Calculated properties

zinc-blende silicon carbide, Cr substituting for C (Cr_C), q = +2, 2 unpaired spins, Cr relaxed into an interstitial-vacancy-like geometry by PBEsol (partly with r2SCAN force constants) + T-matrix (remark: not checked against measurements; the defect's scattering is probably a little low; a charged defect's resonance can depend on the cell's size; leaves out scattering by the defect's spin or reorientation; from a small supercell, whose images affect the defect strongly; the force constants are rough; sensitive to a small gap between the defect's levels) => lowest resonance frequency of phonon scattering from scattering phase shifts, sharp and broad resonances alike 3.1 THz